Simulation summary

K3IrO5 (space group P1) by r2SCAN -> relative mass loss Δm/m0 for the first O2 release step 4.1 %
BiK3O9Pa2 (space group Cmmm) by r2SCAN -> relative mass loss Δm/m0 for the first O2 release step 1.7 %
Cs9K3Fe2W4O24 (space group P-3m1) by r2SCAN+U -> relative mass loss Δm/m0 for the first O2 release step 0.5 %
O53Ta2Ti24 (space group C2) by r2SCAN+U -> relative mass loss Δm/m0 for the first O2 release step 0.7 %
Ba8Co5Ge7O28 (space group P1) by r2SCAN+U -> relative mass loss Δm/m0 for the first O2 release step 0.2 %
Fe2MgO14Sr6W (space group P4) by r2SCAN+U -> relative mass loss Δm/m0 for the first O2 release step 1.5 %
BiK2O6Pa (space group Pm-3m) by r2SCAN -> relative mass loss Δm/m0 for the first O2 release step 2.6 %
IrNa2NiO6 (space group R3) by r2SCAN+U -> relative mass loss Δm/m0 for the first O2 release step 2.0 %
Ba2NiNbO6 (space group Fm-3m) by r2SCAN+U -> relative mass loss Δm/m0 for the first O2 release step 1.5 %
K4O5Pt (space group C2) by r2SCAN -> relative mass loss Δm/m0 for the first O2 release step 3.7 %
cobalt metagermanate (space group C2/c) by r2SCAN+U -> relative mass loss Δm/m0 for the first O2 release step 8.9 %
Hg4O25Ta4Ti6 (space group P-1) by r2SCAN+U -> relative mass loss Δm/m0 for the first O2 release step 2.2 %
Ba2IrNiO6 (space group P-6m2) by r2SCAN+U -> relative mass loss Δm/m0 for the first O2 release step 3.6 %
O33Sn8W8 (space group P1) by r2SCAN+U -> relative mass loss Δm/m0 for the first O2 release step 1.3 %
As2O7W (space group P3) by r2SCAN+U -> relative mass loss Δm/m0 for the first O2 release step 3.6 %
MnO8Sn3 (space group Cmmm) by r2SCAN+rVV10 -> relative mass loss Δm/m0 for the first O2 release step 1.8 %